{"formula": "bare Cu(111) surface", "case": "Si atom (bonded to 3 H and N, and to 2 Cu of the surface) of intact adsorbed SiH3(NMe2), surface concentration Γ = 1.14 nm⁻²", "xc": "RPBE ΔSCF on r²SCAN+rVV10 geometries", "remark": "not checked against measurements", "core-level Si 2p3/2 binding-energy shift (relative to Si bonded to 3 H and N in gaseous SiH3(NMe2), after adding the adsorbate-free surface's work function) [eV]": -1.45}
{"formula": "initially adsorbate-free Ru(0001) slab with O added at an areal density of 7.9 nm⁻²", "case": "recoil ejection of Ru from the surface, outward kick perpendicular to the surface on the Ru atom (9 Ru-Ru plus 2 Ru-O surface bonds, 1.16 Å below the top atom), 0.76 nm² supercell at 0 K, one trajectory after 11.2 eV recoil", "xc": "r²SCAN molecular dynamics", "elevation of Ru relative to its starting height at an elapsed time of 118.82 fs [Å]": 3.54, "elevation of Ru relative to its starting height at an elapsed time of 154.82 fs [Å]": 4.01, "elevation of Ru relative to its starting height at an elapsed time of 208.81 fs [Å]": 4.52}
{"formula": "4H-SiC with a nitrided SiO₂ dielectric on its polar faces", "case": "Si atom (bonded to 4 O at 1.59 to 1.66 Å; 2.4 Å from the defect's centre; 3.1 Å into the amorphous SiO2 from the interface at the C face (000-1) of 4H-SiC) at an O vacancy (charge +1; spin moment 1 μB; 5.4 Å into the amorphous SiO2 from the interface at the C face (000-1) of 4H-SiC) in a stack", "xc": "r²SCAN ΔSCF on HSE06 geometries", "remark": "atoms' shifts narrowly missed their lab check; one small model of the interface; the mean of any spin-split line; the carrier is trapped on other atoms nearby; the frozen core made Si's shifts 12% too large in test molecules; includes this model's interface dipole", "Si 2p core-level shift relative to the mean binding energy inside defect-free 4H-SiC [eV]": 2.70}
{"formula": "Si–O bond cleavage in SiF₃-OSi(OH)₃ (a cluster model of SiO₂) by F⁻ in aqueous solution", "case": "6 additional explicit water molecules, 1 M etchant, associative mechanism", "xc": "PBE0-D3(BJ)/SMD//B3LYP-D4", "remark": "this method missed its lab check", "Gibbs free energy of association of the separated reactants into the reactant complex at 25 °C [kJ mol⁻¹]": -4.0, "Gibbs free energy change at 25 °C from the separated reactants to transition state 1 (Si-F bond-forming step) [kJ mol⁻¹]": 2.8, "free energy of intermediate 1 (adduct) at 25 °C with respect to the separated reactants [kJ mol⁻¹]": -46.2, "ΔG(separated reactants → transition state 2) for forming the Si–O bond at 25 °C [kJ mol⁻¹]": -21.9, "relative Gibbs energy of the adduct INT2 (25 °C, separated reactants as zero) [kJ mol⁻¹]": -40.2, "Gibbs free energy of the third intermediate (adduct) relative to the separated reactants at 25 °C [kJ mol⁻¹]": -20.8}
{"formula": "dissociation of adsorbed TaBr₅ into adsorbed TaBr₄ and Br on the I-covered, Si-terminated TaSi₂(101̄2) surface (6.5 I nm⁻²)", "case": "periodic surface cell of 1.53 square nanometres", "xc": "optB88-vdW//rev-vdW-DF2", "remark": "the same calculation in rev-vdW-DF2 missed its lab check on clean surfaces' barriers; the surface itself rearranges; the layer rearranges into a higher form than its reference, and a lower one may exist; the search may have missed a lower arrangement of the layer; only an estimate, as no saddle converged", "E_TS − E(gas-phase reactant) [eV]": 0.85}
{"formula": "4H-carborundum", "sg": "P6₃mc", "case": "gallium-beryllium pair (Ga_Si–Be_Si), 4H, q = -1, Si site (4 × C at 1.89–1.90 Å)", "xc": "r2SCAN meta-GGA", "remark": "the ground state's spin is unsure", "Q_C (Bader, single atom at r = 3.3 Å from the defect centre) [e]": -2.46, "Si Bader charge averaged over 2 atoms located 3.4 Å from the center of the defect [e]": 2.77, "Q_C (Bader, single atom at r = 3.4 Å from the defect centre) [e]": -2.34, "Si Bader charge averaged over 2 atoms located 4.0 Å from the center of the defect [e]": 2.76}
{"formula": "O vacancy near the interface in HfO₂/SiO₂/Si(001)", "case": "0.8 Å into the amorphous SiO2 from interface 3, the second interface of SiO2 with HfO2, at a site bonded to 2 Hf + 1 Si, Fermi level at the VBM of Si, against O2 molecules", "xc": "r2SCAN meta-GGA", "remark": "one site in one model; not checked against measurements", "defect formation energy in charge state +1 [eV]": 6.53}
{"formula": "elementary step SiH₃OC(CH₃)(CHC(CH₃)(O))(ads) → acac(ads) + SiH₃(ads) on the Pt(111) surface", "case": "acac: acetylacetonate", "xc": "harmonic transition-state theory on r²SCAN+rVV10//rev-vdW-DF2", "remark": "the same calculation in rev-vdW-DF2 missed its lab check on barriers; the path may rise further; it probably has a faster way to split; only an estimate, as no saddle converged; further bonds break past the saddle", "log10 of the site-normalized backward rate constant in s⁻¹ at unit coverages, 300 °C": 7.5, "log10 of the reactive sticking probability at 300 °C": 0.0}
{"formula": "amorphous InGaZnO4 (cooled at 3 K/ps)", "case": "O atom (bonded to 1 In, 1 Ga and 1 Zn at 1.82 to 2.15 Å), defect-free, quenched sample 6", "xc": "LAK on r²SCAN geometries", "remark": "such values missed their lab check; a learned potential made the glass", "nuclear quadrupole coupling constant C_Q of ¹⁷O [MHz]": 3.22}
{"formula": "m-hafnium dioxide", "case": "nitrogen-zirconium pair (Nᵢ–Zr_Hf), charge +2, spin 1/2, about C1 symmetry, nucleus: Hf with 7 O at 2.03 to 2.43 Å, 3.28 Å from the atom with the most spin", "xc": "HSE06 hybrid DFT", "remark": "the isotropic part lacks core polarization", "¹⁷⁷Hf principal hyperfine coupling constant (smallest in magnitude) [MHz]": 8.87, "hafnium-177 hyperfine interaction tensor eigenvalue with the middle absolute value [MHz]": 9.01, "largest-magnitude principal value of the ¹⁷⁷Hf hyperfine tensor [MHz]": 12.5}
{"formula": "gaseous MnCp(CO)(N2)⁺", "case": "sextet, cation of: carbonyl(cyclopentadienyl)(dinitrogen)manganese", "xc": "ωB97X-D3(BJ)", "remark": "a ground state's spin is unsure", "Hirshfeld partial charge on manganese [e]": 0.47, "Hirshfeld charge on the Cp ligand [e]": 0.10, "sum of Hirshfeld atomic charges over the CO ligand [e]": 0.26, "Hirshfeld partial charge on the N2 ligand [e]": 0.16, "Mn Hirshfeld spin population": 4.52, "cyclopentadienyl ligand spin population from Hirshfeld analysis": 0.32}
{"formula": "amorphous Ga-Zn-O with Ga:Zn = 2:1", "case": "O atom (bonded to 2 Ga and 1 Zn at 1.79 to 1.96 Å), undefected host, quenched structure no. 4", "xc": "r²SCAN with semicore states", "remark": "such values missed their lab check; a learned potential made the glass", "nuclear quadrupole coupling constant C_Q of ¹⁷O [MHz]": 5.46}
{"formula": "amorphous In-Ga-Zn-O (In:Ga:Zn = 3:2:1)", "case": "In atom (bonded to 5 O and 1 H; to 6 O without the defect; 1.86 Å from the defect) at interstitial H (charge -1; as H on metal; nearest metals Zn at 1.6 Å, In at 1.9 Å, In at 2.8 Å, Ga at 3.1 Å and In at 3.4 Å)", "xc": "r2SCAN meta-GGA", "remark": "not checked against measurements; a learned potential made the glass; usually not the lowest form at this charge; includes a lasting rearrangement of the glass; without the cell's charged background, about 0.2 eV higher per unit of positive charge; with the core hole its sign may differ", "initial-state ΔBE(In 1s) vs. the In mean in the defect-free film [eV]": 0.16, "defect-induced initial-state shift in the In 1s binding energy of the same atom [eV]": 0.14}
{"formula": "tungsten hemicarbide", "sg": "P3̄1m", "case": "migration of the indium interstitial", "xc": "optB86b-vdW on r²SCAN geometries", "remark": "not checked against measurements", "in-plane migration barrier, (001) plane [eV]": 1.05, "migration energy for three-dimensional diffusion [eV]": 2.56, "formation energy of the highest transition state for In migration, referenced to bulk In [eV]": 8.62}
{"formula": "polar Pca2₁ phase of ZrO₂ with 12.5 cat.% Sc and 6.25 cat.% Mo", "case": "zero external stress, one Zr₂₆Sc₄Mo₂O₆₄ SQS supercell, one domain, index 1 for the long axis and 3 for the polar axis, pointing along P relative to fluorite", "xc": "HSE06 hybrid DFT", "remark": "not checked against measurements; uncertain, as one strain is very soft", "piezoelectric strain coefficient d33 [pm/V]": -3.6, "piezoelectric strain coefficient d31 [pm/V]": -12.0, "piezoelectric strain coefficient d32 [pm/V]": -2.3, "piezoelectric strain coefficient d15 [pm/V]": -11.9, "piezoelectric strain coefficient d24 [pm/V]": 3.6}
{"formula": "a bilayer of ZrSSe (S-Zr-Se from the bottom) on ZrSSe (Se-Zr-S from the bottom) in AcB CaB stacking", "case": "sites lettered from the bottom, anions in capitals", "xc": "optB86b-vdW", "remark": "not checked against measurements", "calculated band-gap energy [eV]": 0.59}